DFT results

amorphous InGaZnO4 of low density (5.53 g/cm³), O atom (bonded to 2 In, 1 Ga and 1 Zn; 2.66 Å from the defect) at an O vacancy (charge 0; the missing O was bonded to 1 In, 1 Ga and 2 Zn; nearest metals In at 1.9 Å, Zn at 2.0 Å, Zn at 2.2 Å, Ga at 2.3 Å and Zn at 3.6 Å) by LAK on r²SCAN geometries (remark: such values missed their lab check; a learned potential made the glass) → quadrupole coupling C_Q of ¹⁷O 3.57 MHz